Calculations on the (001) surface of high-temperature clinoenstatite (MgSiO₃) (space group C2/c) (t_film = 4.9 Å) with PBE+D3 (remark: doubtful: it includes the strain energy of another functional's geometry) yield a surface energy γ of 1.36 J/m^2.
Calculations on neutral V(Al) in Ti₃AlC (space group Pm-3m) (cell size N_atoms = 35) with GGA-PBEsol yield a mean radial shift ⟨Δr⟩ of the defect's first neighbours (negative if inward) of 0.038 Å and a maximum change in position of a host atom of 0.071 Å.
With LDA, we obtain for S(N) (site 2 of 3) in Zr₄TiN₅ (space group R-3m) (doped with 20% sulfur) an average DOS within approximately ±0.4 eV of the Fermi level of 0.433 states/eV per atom.
Calculations on Cu(Cd) in CdZnSeTe (space group R3m) (sublattice concentration 1/7) with GGA-PBEsol yield a cell parameter a of 4.255 Å, a c-axis lattice parameter of 20.95 Å, a mean dopant–neighbour distance over the 4 closest atoms of 2.445 Å and a volume change per atom of -2.619 %.
With GGA-PBEsol, we obtain for W substituting for Nb in TaNbCo4 (space group F-43m) (1 in 4) an average DOS within approximately ±0.4 eV of the Fermi level of 1.471 states/eV per atom and a spin polarisation in the vicinity of the Fermi level of -4.79 %.
Calculations on neutral V(Cl) in CaFCl (space group P4/nmm) (24-atom simulation cell, +0.75% equibiaxial strain parallel to (001)) with PBEsol+D3 yield a largest single-site spin moment (m_max) of 0.156 Bohr magnetons.
Calculations on a freestanding sheet of Zr₂WTiSe₈ (space group C2/m) (2L) with rev-vdW-DF2 yield a cleaving energy of 0.41 J/m^2.
Calculations on Ta₄MoWC₂N₄ (space group Cm) with LDA (remark: doubtful: it includes the strain energy of another functional's geometry) yield a mixing energy relative to Ta₂WCN₂ and Ta₂MoCN₂ in the Pm structure of -1.215 meV atom⁻¹.